Simulation summary

crystal	case	theory	remark	¹⁷O quadrupole coupling constant (C_Q) [MHz]
amorphous InGaZnO₄ cooled from the melt at 3 K/ps	O atom (bonded to 2 Ga and 1 Zn; 2.70 Å from the defect) at interstitial H (charge -1; as H on metal; nearest metals Ga at 1.6 Å, Zn at 2.0 Å, Zn at 2.4 Å, Ga at 3.1 Å and Zn at 3.1 Å)	HSE06 on r2SCAN geometries	such values missed their lab check; a learned potential made the glass; usually not the lowest form at this charge	4.91